DFT results

r2SCAN run on cubic lithium tetrafluoroantimonate (LiSbF₄) (P2₁3, No. 198), (100)-oriented surface, F-terminated, with F, Sb and Li beneath finished: filled surface states above valence top = 0.10 eV, empty surface states below conduction bottom = 0.13 eV, tensile surface stress averaged over directions = 0.2 N/m
HSE06 run on stannite-type Cu₂HgSiTe₄, (101)-oriented surface, terminated by a half-occupied layer of Hg, with Te beneath, from the bulk band edges finished: electron affinity = 4.07 eV